Simulation summary

DFT (PBEsol) run on Co, (001) film, about 9 Å thick (remark: doubtful) finished: z_max − z_min of the atomic positions = 6.803 Å
r2SCAN meta-GGA run on MgTiO3, neutral O vacancy in a sheet, 30-atom cell finished: z_max − z_min of the atomic positions = 3.884 Å, average outward relaxation of the first-neighbor shell around the defect = 0.746 Å, maximum change in position of a host atom = 1.590 Å
DFT (PBEsol) run on HfSnSe4, In substituting for Sn in a sheet, 16.7% In finished: z_max − z_min of the atomic positions = 3.311 Å, average distance from the impurity site to the 6 nearest atoms = 2.760 Å, ΔA_atom/A_atom = -0.230 %
DFT (PBE) run on WS2, neutral W vacancy in a sheet, 36-atom cell finished: z_max − z_min of the atomic positions = 3.158 Å, average outward relaxation of the first-neighbor shell around the defect = 0.062 Å, maximum change in position of a host atom = 0.077 Å
DFT (PBEsol) run on GeH, neutral H vacancy in a sheet, 36-atom supercell finished: z_max − z_min of the atomic positions = 3.919 Å, average outward relaxation of the first-neighbor shell around the defect = -0.808 Å, maximum change in position of a host atom = 0.808 Å
DFT (PBE) run on HfTaSe4, Bi-for-Se substitution (next to 2 Hf and 1 Ta) in a sheet, 6.25% Bi substitution finished: z_max − z_min of the atomic positions = 3.759 Å, average distance from the impurity site to the 3 nearest atoms = 2.996 Å, ΔA_atom/A_atom = 0.292 %
DFT (PBE) run on VSe2, Br substituting for Se in a sheet, 7.14% Br finished: z_max − z_min of the atomic positions = 3.233 Å, average distance from the impurity site to the 3 nearest atoms = 2.659 Å, ΔA_atom/A_atom = 0.983 %
DFT (PBE) run on WTe2, neutral W vacancy in a sheet, 36-atom supercell finished: z_max − z_min of the atomic positions = 4.223 Å, average outward relaxation of the first-neighbor shell around the defect = -0.029 Å, maximum change in position of a host atom = 0.385 Å
DFT-LDA run on MoReS4, neutral Re vacancy in a sheet, 36-atom supercell finished: z_max − z_min of the atomic positions = 3.136 Å, average outward relaxation of the first-neighbor shell around the defect = -0.003 Å, maximum change in position of a host atom = 0.187 Å
DFT (PBE) run on SnO, neutral Sn vacancy in a sheet, 36-atom cell finished: z_max − z_min of the atomic positions = 2.429 Å, average outward relaxation of the first-neighbor shell around the defect = 0.294 Å, maximum change in position of a host atom = 0.298 Å
DFT (PBE) run on WSTe, Sb-for-Te substitution in a sheet, 14.3% Sb substitution finished: z_max − z_min of the atomic positions = 3.444 Å, average distance from the impurity site to the 3 nearest atoms = 2.791 Å, ΔA_atom/A_atom = 0.993 %
DFT (PBE) run on TlGaSSe, As substituting for S in a sheet, 25% As finished: z_max − z_min of the atomic positions = 5.595 Å, average distance from the impurity site to the 3 nearest atoms = 2.467 Å, ΔA_atom/A_atom = -2.299 %
DFT (PBE) run on Ga2SeS, neutral Se-on-Ga antisite (next to 1 Ga, 1 S and 2 Se) in a sheet, 36-atom supercell finished: z_max − z_min of the atomic positions = 5.615 Å, average outward relaxation of the first-neighbor shell around the defect = 0.208 Å, maximum change in position of a host atom = 0.646 Å
DFT (PBEsol) run on TiSe2, Bi-for-Ti substitution in a sheet, 25% Bi substitution finished: z_max − z_min of the atomic positions = 3.134 Å, average distance from the impurity site to the 6 nearest atoms = 2.802 Å, ΔA_atom/A_atom = 11.32 %
r2SCAN meta-GGA run on P, Sb on a lattice site in a sheet, 3.12% Sb substitution finished: z_max − z_min of the atomic positions = 1.665 Å, average distance from the impurity site to the 3 nearest atoms = 2.545 Å, ΔA_atom/A_atom = 1.537 %
r2SCAN+D3(BJ) run on trigonal BeCl2 (space group No. 164), atomically thin sheet, 2L (remark: doubtful) finished: z_max − z_min of the atomic positions = 8.246 Å, mean interlayer d-spacing = 5.736 Å
DFT (PBE) run on HfSSe, neutral Se-on-S antisite in a sheet, 36-atom supercell finished: z_max − z_min of the atomic positions = 3.248 Å, average outward relaxation of the first-neighbor shell around the defect = 0.015 Å, maximum change in position of a host atom = 0.024 Å
DFT (PBE) run on BiSbTe3, neutral Bi-on-Sb antisite in a sheet, 20-atom supercell finished: z_max − z_min of the atomic positions = 7.557 Å, average outward relaxation of the first-neighbor shell around the defect = 0.055 Å, maximum change in position of a host atom = 0.081 Å
DFT (PBEsol) run on In3Ga3S2Se4, Cl-for-S substitution (next to 2 Ga and 1 In) in a sheet, 16.7% Cl substitution finished: z_max − z_min of the atomic positions = 5.173 Å, average distance from the impurity site to the 3 nearest atoms = 2.603 Å, ΔA_atom/A_atom = 1.658 %
DFT (PBEsol) run on InGaSe2, Cd-for-In substitution in a sheet, 25% Cd substitution finished: z_max − z_min of the atomic positions = 5.035 Å, average distance from the impurity site to the 4 nearest atoms = 2.608 Å, ΔA_atom/A_atom = 2.746 %
DFT (PBE) run on HfTe5, S-for-Te substitution (next to 2 Hf and 1 Te) in a sheet, 3.33% S substitution finished: z_max − z_min of the atomic positions = 5.344 Å, average distance from the impurity site to the 3 nearest atoms = 2.569 Å, ΔA_atom/A_atom = -0.400 %
DFT-LDA run on CrOCl, neutral Cr vacancy in a sheet, 24-atom supercell finished: z_max − z_min of the atomic positions = 4.926 Å, average outward relaxation of the first-neighbor shell around the defect = 0.188 Å, maximum change in position of a host atom = 0.249 Å
DFT (PBE) run on NbSSe, Ta-for-Nb substitution in a sheet, 8.33% Ta-doped, at an in-plane biaxial strain of +1% finished: z_max − z_min of the atomic positions = 3.225 Å, average distance from the impurity site to the 6 nearest atoms = 2.550 Å, ΔA_atom/A_atom = 0.000 %
DFT (PBEsol) run on Bi3SbSe3Te3, neutral Te vacancy (next to 4 Bi and 2 Sb) in a sheet, 20-atom supercell finished: z_max − z_min of the atomic positions = 7.425 Å, average outward relaxation of the first-neighbor shell around the defect = -0.132 Å, maximum change in position of a host atom = 0.279 Å